First-principles data

[r2SCAN+U] wolframite-type MnMoO4 (P2/c), (010) surface, on: anion: anion-site adsorption energy of CH3 = 1.00 eV
[r2SCAN+U] trivanadium heptaoxide(100) surface (C2/c), on: anion: anion-site adsorption energy of CH3 = 0.18 eV
[r2SCAN+U] NiTeO4(10-1) surface (P2_1/c), on: anion: anion-site adsorption energy of CH3 = 0.04 eV
[r2SCAN+U] Sc7V9O24(11-3) surface (P1), on: anion: anion-site adsorption energy of CH3 = 1.01 eV